Na3Mn2O5 (space group P1) / r2SCAN+U / magnetic moment per atom: 0.70 μ_B/atom
Ir₂TeI₄ (space group Cm) / r2SCAN+D3 / magnetic moment per atom: 0.00 μ_B/atom
CsTlTiO4 (space group I-4) / PBE / magnetic moment per atom: 0.00 μ_B/atom
Au₃Cs₃As₂ (space group R-3m) / PBE / magnetic moment per atom: 0.00 μ_B/atom